compound	symmetry	system	method	hole mobility from full matrix elements [cm²/(V s)]
BeGeN2	Pmc21	carriers: holes	full matrix elements in PBEsol, on HSE06's bands	140
tetragonal As4 Ga2 Ge1 Zn1	I4̄2m, tetragonal	carriers: both	full matrix elements in PBEsol, on HSE06's bands	600